Computed values

Al2AsN (Cm) was studied in PBE, where its calculated electronic band gap equals 1.35 eV.
Within LDA, Tl2Pb2CuO6 (I4/mmm) is found to have a calculated electronic band gap of 0.00 eV.
Within HSE06, MgHgSeTe (R3m) is found to have a calculated electronic band gap of 1.02 eV.
Pb$_{5}$SnS$_{4}$Se$_{2}$ (P1, triclinic) (+1% equibiaxial strain in (001)) was studied in B3LYP, where its calculated electronic band gap equals 1.13 eV.
Within r2SCAN, Sb$_{8}$Se$_{3}$Te (P3m1, trigonal) is found to have a calculated electronic band gap of 0.00 eV.
Ca$_{3}$PbF$_{8}$ (P4/mmm, tetragonal) (+3.6% [110]/[001] shear strain) was studied in HSE06@PBE, where its calculated electronic band gap equals 6.05 eV.
Within GW (G0W0 from PBE), HfPtS$_{4}$ (P2/m, monoclinic) (+1.5% equibiaxial strain in (100)) is found to have a calculated electronic band gap of 1.45 eV.
CuNiAl$_{3}$ (P3m1, trigonal) (keeping the PtNiAl$_{3}$ lattice) was studied in PBE, where its calculated electronic band gap equals 0.00 eV.